Task: estimate the DFT-PBEsol result for ScBi2FeO6 (#146) ([0001] axis strained uniaxially by -1.5%) (remark: not the ground state).
Answer: calculated bandgap energy 0.9 eV

Q: What does DFT (r2SCAN) give for rhombohedral potassium hexafluoroarsenate(V) (#148)?
A: The compression modulus is 23 GPa.

Q: What does DFT (r2SCAN) give for Ag2CuSn (#156) (at 4 GPa)?
A: The lattice constant a is 3.023 Å, the unit-cell edge length c is 26.42 Å, the mass density is 9.482 g/cm3, the average nearest-neighbour interatomic distance is 2.717 Å, the minimum first-shell distance around Sn is 2.714 Å and the distance from tin to the furthest atom in its first coordination sphere is 3.041 Å.

Q: What does DFT (r2SCAN) give for ZrMoN2 (#164) (at 7.5 GPa)?
A: The calculated bandgap energy is 0.0 eV.